Simulation summary

DFT (r2SCAN) predicts that Ti at the Σ3 (112)[1-10] CTB in BCC Mo (substitutional at Mo site, 1.37 solute atoms/nm²) (remark: the solute's site lies off the boundary plane) has a shortest Ti-Mo distance of 2.75 Å, a Bader charge of the Ti solute of 1.21 e and an expansion normal to the boundary, relative to the clean one of 0.00 Å.